Task: estimate the r2SCAN result for Co1 Pt1 V6 [Pm-3, #200].
Answer: site moments (Co) 1.03 μB

Task: estimate the r2SCAN result for Ba3Y2ReO9 [P-3m1].
Answer: site moments (Re) 0.44 μB

Task: estimate the r2SCAN result for Al1 Au1 Mn1 [P4/mmm, #123].
Answer: site moments (Al) -0.08 μB

Task: estimate the r2SCAN result for Mo1 Ni4 Rh1 [C2/m, #12].
Answer: site moments (Mo) 0.07 μB and site moments (Rh) 0.42 μB

Task: estimate the r2SCAN+U result for Cu1 Mg30 Mn1 O32 [P4/mmm, #123].
Answer: site moments (Cu) -0.66 μB and site moments (Mn) 4.18 μB

Task: estimate the r2SCAN result for Ti2V11 [R-3m].
Answer: site moments (Ti) -0.60 μB

Q: What does r2SCAN give for Co1 Pd1 Zr6 [I4/mmm, #139]?
A: The site moments (Co) is 1.57 μB and the site moments (Pd) is -0.06 μB.

Task: estimate the r2SCAN result for Ir2 Ti1 Y1 [Fm-3m, #225].
Answer: site moments (Ti) 0.10 μB and site moments (Ir) 0.28 μB

Q: What does r2SCAN give for Cs2CrPu3O12 [R-3m]?
A: The site moments (Cr) is 2.15 μB.

Task: estimate the r2SCAN result for Ca4 Ga2 Zn1 [R-3m, #166].
Answer: site moments (Zn) -0.04 μB and site moments (Ga) 0.13 μB

Task: estimate the r2SCAN result for Ga3 Mn1 Ti4 [Pmm2, #25].
Answer: site moments (Mn) 3.14 μB

Task: estimate the r2SCAN result for Sc6BBi2 [Fm-3m].
Answer: site moments (Sc) 0.33 μB, site moments (B) -0.16 μB and site moments (Bi) -0.06 μB

Task: estimate the r2SCAN+U result for Ba2 Cu2 Fe1 O6 [C2/m, #12].
Answer: site moments (Cu) -0.54 μB and site moments (Fe) 3.67 μB

Task: estimate the r2SCAN+U+rVV10 result for NH4VO(PO4)·H2O [P21].
Answer: site moments (V) 0.72 μB

Q: What does r2SCAN give for Cu1 Hf3 Zn3 [Imm2, #44]?
A: The site moments (Cu) is 0.03 μB.

Q: What does r2SCAN give for Lu1 O4 S5 U4 [I4/mmm, #139]?
A: The site moments (O) is -0.03 μB.

Task: estimate the r2SCAN result for Co3 Ga1 Mg2 [R-3m, #166].
Answer: site moments (Mg) -0.08 μB and site moments (Co) 1.63 μB

Q: What does r2SCAN give for C1 Cr2 Fe1 [Pnma, #62]?
A: The site moments (Fe) is 1.64 μB.

Task: estimate the r2SCAN result for Pd1 Rh2 Sr8 [P-1, #2].
Answer: site moments (Rh) 0.13 μB

Q: What does r2SCAN+U give for Ba7CoV6O21Cl4 [Cmcm]?
A: The site moments (Co) is 2.62 μB.

Q: What does r2SCAN give for Co1 Ir1 Ni4 [P-1, #2]?
A: The site moments (Co) is 2.10 μB and the site moments (Ir) is 0.80 μB.

Task: estimate the r2SCAN result for Fe6 Ir1 Si1 [P4/mmm, #123].
Answer: site moments (Ir) 0.92 μB and site moments (Si) -0.12 μB

Q: What does r2SCAN+U give for Ba2CaCuCr2F14 [C2/c]?
A: The site moments (Cu) is -0.77 μB and the site moments (Cr) is 2.38 μB.

Q: What does r2SCAN give for Cr4 Ta1 W1 [F-43m, #216]?
A: The site moments (Ta) is 0.04 μB, the site moments (W) is 0.04 μB and the site moments (Cr) is 0.11 μB.